Simulation summary

Calculations on Sn2Ge3Si3 in R3m, #160 with PBEsol yield a ΘD (elastic) of 339.8 K.

With r²SCAN, we obtain for CaPdAs2O6 in R3, #146 a ΘD (elastic) of 336.4 K.

With PBEsol, we obtain for K2BaCd2O4 in C2/m, #12 a ΘD (elastic) of 270.2 K.

Calculations on SrMg2Au in Cmcm, #63 with PBEsol yield a ΘD (elastic) of 226.5 K.

Calculations on NiAuPb2 in P-3m1 with HSE06 yield a ΘD (elastic) of 169.2 K.

With PET-MAD-S 1.6 (machine-learned potential), we obtain for In2Ga3BAs6 in Pmm2, #25 a ΘD (elastic) of 314.1 K.

With PET-OMAD-S (machine-learned potential), we obtain for Al3As2Sb in Cmc2_1, #36 a ΘD (elastic) of 320.5 K.

With PBEsol, we obtain for Na2Al2S3Se in C2, #5 a ΘD (elastic) of 249.7 K.

Calculations on BaCaMo2O8 in I-4, #82 with WC yield a ΘD (elastic) of 333.0 K.

With HSE06, we obtain for WCu2Ag in P4/mmm, #123 a ΘD (elastic) of 285.8 K.

Calculations on ZrAgGa2 in P4/mmm, #123 with PBEsol yield a ΘD (elastic) of 341.4 K.

Calculations on CoNiZnGe in I-4m2, #119 with PBEsol yield a ΘD (elastic) of 368.9 K.

With r²SCAN, we obtain for Ru4PtNi in Cmmm, #65 a ΘD (elastic) of 479.0 K.

Calculations on SrCaO2 in I4_1/amd, #141 with rigid-ion Morse (force field) yield a ΘD (elastic) of 458.1 K.

Calculations on RhCu in I41/amd with PBEsol yield a ΘD (elastic) of 391.2 K.

Calculations on TaPd2In in P4/mmm with PBEsol yield a ΘD (elastic) of 276.9 K.